DFT results

With r2SCAN+rVV10, we obtain for a Ru interstitial defect in gallium antimonide-I (remark: the guest may have taken a host atom's site) a dNN(Ru–Ga) at q = +1 of 2.43 Å.